First-principles data

We ran r2SCAN on an O atom (bonded to 1 In, 1 Ga and 1 Zn; 3.47 Å from the defect) at interstitial H (charge -1; as H on metal; nearest metals In at 1.8 Å, Ga at 2.7 Å, Zn at 2.8 Å, Ga at 3.1 Å and In at 3.3 Å) in amorphous InGaZnO4 of low density (4.75 g/cm³) (remark: not checked against measurements; a learned potential made the glass; usually not the lowest form at this charge; without the cell's charged background, about 0.2 eV higher per unit of positive charge; with the core hole its sign may differ) and found that its initial-state ΔBE(O 1s) vs. the O mean in the defect-free film is 0.31 eV and its initial-state ΔBE(O 1s) vs. the same atom without the defect is 0.10 eV.
When an O atom (bonded to 2 Ga and 1 Zn; 2.53 Å from the defect) at interstitial H (charge -1; as a hydroxyl; nearest metals Ga at 2.4 Å, Ga at 2.5 Å, In at 2.6 Å, Zn at 3.0 Å and In at 3.1 Å) in amorphous InGaZnO_x (In/Ga/Zn molar ratio 5/1/3) is calculated with r2SCAN (remark: not checked against measurements; a learned potential made the glass; it may ionize in a larger cell; metals trap two of the electrons, and in HSE06 such forms are almost never as stable as charge +1; includes a lasting rearrangement of the glass; without the cell's charged background, about 0.2 eV higher per unit of positive charge; with the core hole its sign may differ), the initial-state ΔBE(O 1s) vs. the O mean in the defect-free film is 0.13 eV and the initial-state ΔBE(O 1s) vs. the same atom without the defect is 0.25 eV.
We ran r2SCAN on an O atom (bonded to 1 In, 2 Ga and 1 Zn; 2.91 Å from the defect) at interstitial H (charge -1; as H on metal; nearest metals Ga at 1.6 Å, Ga at 2.4 Å, Zn at 2.4 Å, Ga at 2.8 Å and Zn at 2.9 Å) in amorphous InGaZnO_x (In/Ga/Zn molar ratio 1/3/2) (remark: not checked against measurements; a learned potential made the glass; usually not the lowest form at this charge; includes a lasting rearrangement of the glass; without the cell's charged background, about 0.2 eV higher per unit of positive charge; with the core hole its sign may differ) and found that its initial-state ΔBE(O 1s) vs. the O mean in the defect-free film is 0.36 eV and its initial-state ΔBE(O 1s) vs. the same atom without the defect is -0.03 eV.